Computed values

SevenNet-0 (machine-learned potential) gives the (110) surface plane of Mg5ZnO6 (magnesium zinc oxide) (space group P-4m2) (d_slab = 7.9 Å) a surface energy of 0.9 J/m2.
HSE12s gives the (11-20) surface plane of SrAu2Ga2Sn intermetallic (space group P-3m1) (d_slab = 4.5 Å) (remark: doubtful: it includes the strain energy of another functional's geometry) a surface energy of 0.6 J/m2.